thermal ALD of TiSi2 on Si-terminated C54-TiSi2(111) from Ti(CH3CH(CH3)O)4, then SiHCl3, then H2, doses: 10 Pa for 2 s then 100 Pa for 10 s then 100 Pa for 10 s, with 5 s purges by a mean-field microkinetic model on r²SCAN+rVV10//rev-vdW-DF2 (worse than guessing on published processes) (remark: this model missed its lab check; the model has no sink for the precursor's carbon, so any that stays limits growth; saturation is unsure, as dense layers rebuild the surface; no growth of TiSi2, with solid SiC favoured; that may be false, as this functional puts deposition too far uphill) -> net Si growth per cycle (100 °C) 0.00 atoms/nm², net Ti growth per cycle (100 °C) 0.00 atoms/nm²